Calculated properties

a-InGaZnO₄ at a low density of 5.53 g/cm³, O atom (neighbours Ga at 1.88 Å (which has 4 O), Ga at 1.91 Å (4 O), Zn at 2.06 Å (4 O), Zn at 2.40 Å (4 O); 2.29 Å from the defect) at an O vacancy (charge 0; the missing O was bonded to 1 In, 1 Ga and 1 Zn; nearest metals Zn at 2.2 Å, In at 2.2 Å, Ga at 2.6 Å, Zn at 3.2 Å and Zn at 3.3 Å)
functional: LAK ΔSCF on r2SCAN geometries
remark: not checked against measurements; a learned potential made the glass; it may ionize in a larger cell
ΔBE(O 1s) relative to the O mean in the defect-free film: 1.24 eV

monoclinic HfO₂(010) sandwiched between TiN(001) electrodes with an excess of 3.7 O atoms/nm², O atom (bonded to 2 Hf at 2.08 to 2.14 Å and 1 Ti at 2.08 Å; 2.5 Å from the defect's centre; 2.0 Å into the monoclinic HfO2(010) from the electrode's outer plane) at an O vacancy (2.0 Å into the monoclinic HfO2(010) from the electrode's outer plane) in a stack
functional: LAK ΔSCF on r2SCAN geometries
remark: atoms' shifts narrowly missed their lab check; one small model of the interface; a lower structure may be missing
O 1s core-level shift relative to the same atom in the defect-free structure: 0.11 eV